Calculated properties

formula; system; functional; remark; core-level Hf 4f7/2 binding energy (from the vacuum level of the adsorbate-free surface, calibrated to one measured line) [eV]
amorphous HfO₂ bearing 6.7 fluorine atoms per square nanometer; "surface Hf atom (bonded to 5 F and 2 O; 1.7 Å below the adsorbate-free surface's top heavy atom) beside reacted XeF2 (split into Xe (with no bond to the surface) and 2 × F (on Hf)), surface concentration Γ = 0.84 nm⁻²"; PBEsol ΔSCF on r²SCAN+rVV10 geometries; "its lab check passed, but had no case like this; one small patch, and a learned potential made the glass; the surface is metastable, as it has a lower form; its calibration, in a metal, may not carry over; other products may be lower; less sure for a transition metal in a compound"; 23.54